{"formula": "α-manganese(IV) fluoride", "case": "(101) surface, terminated by 2 F (out of 3 F), with F, F (out of 3 F) and Mn beneath", "xc": "r2SCAN+U", "outward relaxation of surface F atoms relative to the slab center [Å]": 0.04}
{"formula": "Cr2S3", "sg": "P-31c", "case": "(2-1-14) surface, ending in 3 S over 4 Cr", "xc": "r2SCAN", "outward relaxation of surface S atoms relative to the slab center [Å]": 0.01}
{"formula": "Ba3HfSn2O9", "sg": "P-3m1", "case": "(10-10) surface, terminated by half a plane of O, with BaSnO, 2 O and BaHfO beneath", "xc": "r2SCAN", "outward relaxation of surface O atoms relative to the slab center [Å]": 0.45}
{"formula": "Rh3In2S2", "sg": "R-3m", "case": "(0001) surface, ending in half a plane of In over S", "xc": "r2SCAN", "outward relaxation of surface In atoms relative to the slab center [Å]": -0.04}
{"formula": "Y2B3C2", "sg": "Cmmm", "case": "(111) surface, B-terminated, with YC beneath", "xc": "r2SCAN", "outward relaxation of surface B atoms relative to the slab center [Å]": -0.33}
{"formula": "CaCo2Ga3", "sg": "Cmcm", "case": "(001) surface, terminated by half a plane of Co, with CaGa3 beneath", "xc": "r2SCAN", "outward relaxation of surface Co atoms relative to the slab center [Å]": -0.32}
{"formula": "MgPtNbO6", "sg": "P42nm", "case": "(110) surface, terminated by 3 O, with Mg2Pt2Nb2O6 beneath", "xc": "r2SCAN", "outward relaxation of surface O atoms relative to the slab center [Å]": 0.05}
{"formula": "K2InCl5·H2O", "sg": "Pnma", "case": "(100) surface, terminated by 2 H, with O, Cl and 2 Cl beneath", "xc": "r2SCAN", "outward relaxation of surface H atoms relative to the slab center [Å]": -0.14}
{"formula": "anglesite (plumbous sulfate)", "sg": "Pnma", "case": "(101) surface, Pb-terminated, with 2 O beneath", "xc": "r2SCAN", "outward relaxation of surface Pb atoms relative to the slab center [Å]": -0.37}
{"formula": "YAsP4", "sg": "P21/m", "case": "(10-1) surface, terminated by As (out of YAs), with Y (out of YAs) and 2 P beneath", "xc": "r2SCAN", "outward relaxation of surface As atoms relative to the slab center [Å]": 0.31}
{"formula": "Rb2CrO4", "sg": "Pnma", "case": "(100) surface, ending in Rb over 2 O, O, Cr and O", "xc": "r2SCAN", "outward relaxation of surface Rb atoms relative to the slab center [Å]": 0.14}
{"formula": "CeIr2", "sg": "Fd-3m", "case": "(100) surface, ending in half a plane of Ce over 2 Ir", "xc": "r2SCAN", "outward relaxation of surface Ce atoms relative to the slab center [Å]": -0.24}
{"formula": "diindium selenide (In2Se)", "sg": "Pnnm", "case": "(010) surface, In-terminated, with Se beneath", "xc": "r2SCAN+rVV10", "outward relaxation of surface In atoms relative to the slab center [Å]": 0.16}
{"formula": "molybdenum diphosphide (MoP2)", "sg": "Cmc21", "case": "(010) surface, P-terminated, with Mo beneath", "xc": "r2SCAN", "outward relaxation of surface P atoms relative to the slab center [Å]": -0.01}
{"formula": "novgorodovaite (Ca2(C2O4)Cl2·2H2O)", "case": "(021) surface, O2Cl-terminated, with C beneath", "xc": "r2SCAN", "outward relaxation of surface Cl atoms relative to the slab center [Å]": 0.18}
{"formula": "wurtzite indium monoarsenide", "sg": "P63mc", "case": "(21-30) surface, InAs-terminated, with InAs beneath", "xc": "r2SCAN+rVV10", "outward relaxation of surface In atoms relative to the slab center [Å]": -0.58, "outward relaxation of surface As atoms relative to the slab center [Å]": 0.23}
{"formula": "C14 TiCr2", "sg": "P63/mmc", "case": "(0001) surface, terminated by half a plane of Cr, with Ti beneath", "xc": "r2SCAN", "outward relaxation of surface Cr atoms relative to the slab center [Å]": -0.27}
{"formula": "C15 LuRh2", "case": "(111) surface, terminated by half a plane of Rh, with Lu beneath", "xc": "r2SCAN", "outward relaxation of surface Rh atoms relative to the slab center [Å]": -0.03}
{"formula": "Pt2AuZn4", "sg": "Cmmm", "case": "(010) surface, terminated by half a plane of AuZn2, with Pt beneath", "xc": "r2SCAN", "outward relaxation of surface Zn atoms relative to the slab center [Å]": -0.19, "outward relaxation of surface Au atoms relative to the slab center [Å]": 0.32}
{"formula": "barite-type barium beryllium fluoride", "case": "(210) surface, F-terminated, with F and BaBeF beneath", "xc": "r2SCAN", "outward relaxation of surface F atoms relative to the slab center [Å]": 0.03}
{"formula": "Ba2LaAlSe5", "sg": "Cmc21", "case": "(010) surface, Se-terminated, with Se beneath", "xc": "r2SCAN+rVV10", "outward relaxation of surface Se atoms relative to the slab center [Å]": -0.10}
{"formula": "BiVO4", "sg": "Pbcn", "case": "(011) surface, ending in BiO (out of BiVO2) over O, VO (out of BiVO2) and O", "xc": "r2SCAN", "outward relaxation of surface Bi atoms relative to the slab center [Å]": -0.26, "outward relaxation of surface O atoms relative to the slab center [Å]": 0.10}
{"formula": "Na2ThF6", "sg": "P321", "case": "(10-10) surface, ending in F over Na", "xc": "r2SCAN", "outward relaxation of surface F atoms relative to the slab center [Å]": -0.16}
{"formula": "ZnBe2Te3", "sg": "Cc", "case": "(010) surface, ZnBeTe-terminated, with Te beneath", "xc": "r2SCAN", "outward relaxation of surface Zn atoms relative to the slab center [Å]": -0.50, "outward relaxation of surface Be atoms relative to the slab center [Å]": -0.53, "outward relaxation of surface Te atoms relative to the slab center [Å]": 0.12}
{"formula": "Yb2Ge", "sg": "Pnma", "case": "(001) surface, Yb-terminated, with Ge beneath", "xc": "r2SCAN", "outward relaxation of surface Yb atoms relative to the slab center [Å]": -0.15}
{"formula": "Sc4P3S", "sg": "Cmmm", "case": "(201) surface, Sc4P3S-terminated, with Sc4P3S beneath", "xc": "r2SCAN", "outward relaxation of surface Sc atoms relative to the slab center [Å]": -0.13, "outward relaxation of surface P atoms relative to the slab center [Å]": 0.10, "outward relaxation of surface S atoms relative to the slab center [Å]": 0.03}
{"formula": "MgZnRhO4", "sg": "Imma", "case": "(110) surface, ending in half a plane of Zn over MgRhO4", "xc": "r2SCAN", "outward relaxation of surface Zn atoms relative to the slab center [Å]": -0.86}
{"formula": "Sr3Fe2O5", "sg": "Immm", "case": "(101) surface, ending in half a plane of Sr over Sr and O", "xc": "r2SCAN+U", "outward relaxation of surface Sr atoms relative to the slab center [Å]": -0.28}
{"formula": "CuNi2(PO4)2", "sg": "P21/c", "case": "(011) surface, Ni-terminated, with half a plane of O and O beneath", "xc": "r2SCAN+U", "outward relaxation of surface Ni atoms relative to the slab center [Å]": -0.39}
{"formula": "DyAgSe2", "sg": "P212121", "case": "(010) surface, Se-terminated, with Se and DyAg beneath", "xc": "r2SCAN", "outward relaxation of surface Se atoms relative to the slab center [Å]": 0.05}
{"formula": "NaHF2", "sg": "Pnnm", "case": "(001) surface, ending in NaHF2 over NaHF2", "xc": "r2SCAN", "outward relaxation of surface Na atoms relative to the slab center [Å]": -0.18, "outward relaxation of surface H atoms relative to the slab center [Å]": -0.01, "outward relaxation of surface F atoms relative to the slab center [Å]": -0.03}
{"formula": "tin(II) oxide (SnO)", "sg": "Pmn21", "case": "(130) surface, SnO-terminated, with SnO beneath", "xc": "r2SCAN+rVV10", "outward relaxation of surface O atoms relative to the slab center [Å]": -0.18, "outward relaxation of surface Sn atoms relative to the slab center [Å]": 1.09}